Simulation summary

compound, space group, functional, result
orthorhombic Ga3ZnZr2, "Fmmm, no. 69", DFT (r2SCAN), unscreened intraband plasma energy 4.11 eV; minimum Drude plasma frequency over polarization directions 2.70 eV; lowest volume plasmon energy E_p 16.00 eV; solar absorptivity of the opaque material 47 %; visible light transmittance of a 10 nm film 25 %; bandwidth of hyperbolic dispersion 0.00 eV
monoclinic Ag2GeHgS3Se, "Cm, no. 8", r2SCAN shifted to the HSE06 gap, theoretical blueshift of the absorption onset from the bandgap 0.06 eV; optical absorption edge at 10 μm⁻¹ (direct transitions only) 2.32 eV; α_direct at λ = 589 nm 7.5 per μm; limiting efficiency of a 0.5-micrometre-thick solar cell based on the direct absorption spectrum 30.0 %
tetragonal GeLa2Rh2Si, "P4mm, no. 99", DFT (r2SCAN), modulus of rigidity (G) 34.8 GPa; E 87.2 GPa; Poisson's ratio (μ) 0.25; calculated density 7.44 g cm⁻³; bulk modulus of elasticity 47.1 GPa; A_U 3.1
Ba3GeSe5, Pnma, r2SCAN+rVV10, ΔH_f -1.78 eV atom⁻¹
orthorhombic molybdenum(IV) telluride, "Cmce, no. 64", r2SCAN+rVV10, electron band mass 0.68 m0
tetragonal Ba2In7Zn, "P-4m2, no. 115", DFT (r2SCAN), abs(C_Q) for Zn 10.5 MHz; highest nuclear quadrupole resonance frequency of zinc 3.15 MHz
AgAu5, P4/mmm, DFT (r2SCAN), ΔH_f -0.03 eV atom⁻¹
Cs2KV3F12, P-1, hybrid DFT (HSE06), magnitude of the largest V magnetic moment within atomic spheres 1.52 μB
monoclinic C7H7NO2, "P21, no. 4", r2SCAN+rVV10, energy above the convex hull 169 meV atom⁻¹; cohesive energy of the solid 5.05 eV atom⁻¹; calculated density 1.54 g cm⁻³
BiScS2, C2/c, r2SCAN+rVV10, abs(C_Q) for Sc 3.86 MHz; highest nuclear quadrupole resonance frequency of scandium 0.810 MHz; zz component of the S electric-field-gradient tensor in its principal axis system 5.84 ×10²¹ V/m²; sulfur electric field gradient (EFG) asymmetry parameter 0.03; abs(C_Q) for S 9.80 MHz; highest nuclear quadrupole resonance frequency of sulfur 4.90 MHz
orthorhombic Ga2NbTi, "Amm2, no. 38", DFT (r2SCAN), "ε″ (interband, 3 eV) 14; ε″ (interband, 5 eV) 8.6"
monoclinic Ba2F8Y, "C2/m, no. 12", DFT (r2SCAN), magnetic moment 0.09 μB/atom